First-principles data

added Ti atom in a-Al<sub>3</sub>O<sub>3</sub>N, charge state 0, ground-state site in each structural model, averaged over models by DFT-r2SCAN (remark: this method missed its lab check; a learned potential made the glass) => distance between Ti and the closest atom 2.05 Å
Si (space group Fd-3m), interstitial Ti at the perfect screw dislocation, Burgers vector 1/2⟨110⟩, line along ⟨110⟩, core structure: glide set, reconstructed with a double period, one defect per 15.4 Å of line by DFT-r2SCAN => distance between titanium and its closest atom in the bulk, charge +1 2.47 Å, q_Löwdin(Ti), bulk, defect charge +1 0.51 e, local magnetic moment of Ti in the bulk host, charge state +1 (Hirshfeld partitioning) 1.41 μ_B